Simulation summary

crystal; symmetry; case; functional; remark; substitution energy [eV]
monoclinic ScNb3Re2; Cm; zirconium atom occupying a scandium lattice site (Zr(Sc)), 1-in-6 replacement; PET-OMat-S (machine-learned potential); -; -0.19
MoSSe; P-3m1; Re substituting for Mo, under -3% of biaxial strain in the (0001) plane (on the ordered crystal's own axes), 1 in 8; r²SCAN+rVV10; doubtful: it includes the strain energy of another functional's geometry; 1.68